{"compound": "ScMo5", "space_group": "Cmmm, No. 65", "method": "r²SCAN", "reflectance (450 nm) [%]": 60, "reflectance (550 nm) [%]": 61, "reflectance (633 nm) [%]": 63, "reflectance (650 nm) [%]": 64}
{"compound": "Ta4CoCu", "space_group": "P4/mcc", "method": "r²SCAN", "reflectance (450 nm) [%]": 54, "reflectance (550 nm) [%]": 57, "reflectance (633 nm) [%]": 56, "reflectance (650 nm) [%]": 57}